Calculated properties

clean (110) surface of tungsten, N atom (bonded to 2 C and Ta; one of 2 alike) of intact adsorbed Ta(NMe2)5, adsorbate coverage of 0.88 per nm² by r2SCAN ΔSCF on r2SCAN+rVV10 geometries (remark: its lab check passed, but had no case like this; partly dissociated, with a bond stretched by over 18%; at best metastable, as a reacted form is lower; the hole is probably overscreened in this small cell; a charge-transfer final state, so the main line may lie higher) -> binding energy of the N 1s photoemission line (zero at the Fermi level, calibrated using one measured line) 398.02 eV
bare monoclinic HfO2(001), N atom (in C4H13N2Si; bonded to 2 C and Si, and to Hf of the surface) of reacted SiH(NMe2)3 (split into C4H13N2Si (on Hf and O) and C2H6N (on Hf)), coverage 0.95 per nm² by PBEsol ΔSCF on r2SCAN+rVV10 geometries (remark: its lab check passed, but had no case like this; the surface is metastable, as it has a lower form; other products may be lower) -> binding energy Eb of the nitrogen 1s level with respect to the vacuum level of the surface without adsorbates (calibrated to one measured line) 404.60 eV
(101) surface of α-cristobalite SiO2 with a single-silanol density of 4.9 nm⁻², N atom (in C6H18MoN3; bonded to 2 C and Mo; accepting an H bond from O; one of 3 alike) of the adsorbed product of the step O-H* + Mo(NMe2)4 → O-Mo(NMe2)3* + HNMe2, adsorbate coverage of 0.61 per nm² by PBEsol ΔSCF on r2SCAN+rVV10 geometries (remark: its lab check passed, but had no case like this; the product may have lower forms) -> binding energy Eb of the nitrogen 1s level with respect to the vacuum level of the surface without adsorbates (calibrated to one measured line) 403.98 eV
AlN(10-10), with one NH2 on each top Al and one H on each top N, N atom (in C6H18N3Sn; bonded to 2 C and Sn; accepting an H bond from N) of the adsorbed product of the step N-H* + Sn(NMe2)4 → N-Sn(NMe2)3* + HNMe2, coverage 1.08 per nm² by r2SCAN ΔSCF on r2SCAN+rVV10 geometries (remark: its lab check passed, but had no case like this; the product may have lower forms) -> binding energy Eb of the nitrogen 1s level with respect to the vacuum level of the surface without adsorbates (calibrated to one measured line) 401.84 eV, ΔBE(N 1s) vs. the substrate peak 0.97 eV, initial-state contribution to the substrate-referenced nitrogen 1s binding-energy shift 0.68 eV, relaxation contribution to the N 1s chemical shift with respect to the substrate peak 0.29 eV
a-InGaZnO4 functionalized with OH at 6.9 groups/nm², N atom (bonded to H, C and Si, and to Ga of the surface) of intact adsorbed SiH2(NHtBu)2, adsorbate coverage of 0.43 per nm² by PBEsol ΔSCF on r2SCAN+rVV10 geometries (remark: its lab check passed, but had no case like this; one small patch, and a learned potential made the glass; the surface is metastable, as it has a lower form; a bond of the surface opens) -> binding energy Eb of the nitrogen 1s level with respect to the vacuum level of the surface without adsorbates (calibrated to one measured line) 403.71 eV
bare (0001) face of beta-Si3N4, surface N atom (bonded to 2 Si, and to Zr of the adsorbate; 0.3 Å below the adsorbate-free surface's top heavy atom; one of 3 alike) beside intact adsorbed ZrCp(NMe2)3, adsorbate coverage of 0.67 per nm² by r2SCAN ΔSCF on r2SCAN+rVV10 geometries (remark: its lab check passed, but had no case like this; the surface is metastable, as it has a lower form; partly dissociated, with a bond stretched by over 18%) -> binding energy Eb of the nitrogen 1s level with respect to the vacuum level of the surface without adsorbates (calibrated to one measured line) 401.96 eV, ΔBE(N 1s) vs. the substrate peak -0.68 eV, initial-state contribution to the substrate-referenced nitrogen 1s binding-energy shift -0.31 eV, relaxation contribution to the N 1s chemical shift with respect to the substrate peak -0.37 eV
a-HfO2-coated a-In2O3, added N atom (bonded to 2 In at 2.04 to 2.08 Å and 2 Hf at 2.06 to 2.18 Å; 0.1 Å into the amorphous In2O3 from the interface) at an O vacancy with 2 N in place of 2 O beside it (charge +6; 0.7 Å into the amorphous In2O3 from the interface) in a stack by HSE06 ΔSCF (remark: atoms' shifts narrowly missed their lab check; one small model of the interface; includes a wider rearrangement of the stack; an unsure alignment; atoms move off their sites; the defect has rebonded away from its first site) -> N 1s peak position (binding energy, amorphous In2O3 VBM at zero, calibrated to one experimental peak) 393.83 eV
(2×2)-O/Ru(0001) (0.25 ML, hcp hollow), N atom (bonded to 2 C and Hf; N-C 1.40 to 1.46 Å, N-Hf 2.11 Å; one of 3 alike) of intact adsorbed Hf(NEt2)4, adsorbate coverage of 0.57 per nm² by RPBE ΔSCF on r2SCAN+rVV10 geometries (remark: its lab check passed, but had no case like this) -> binding energy of the N 1s photoemission line (zero at the Fermi level, calibrated using one measured line) 397.29 eV